Simulation summary

According to HSE, intermetallic Mo$_6$RuNi (Pm-3, no. 200) (remark: without LO-TO splitting) has an ω$_{max}$(Γ) of 250 cm⁻¹.
At the HSE level, molybdenum mononitride (P6$_3$/mmc, no. 194) (+2.4% biaxial strain in the (10-10) plane, other dimensions held) (remark: without LO-TO splitting) shows an ω$_{max}$(Γ) of 582 cm⁻¹.
According to HSE, hcp Hf (P63/mmc) (+1% biaxial strain in the (10-10) plane, other dimensions held) (remark: without LO-TO splitting) has an ω$_{max}$(Γ) of 96 cm⁻¹.
According to r²SCAN, Be1 Ge2 Mg1 P4 (I-4, no. 82) (-3.6% biaxial strain in the (001) plane, other dimensions held) (remark: without LO-TO splitting) has an ω$_{max}$(Γ) of 596 cm⁻¹.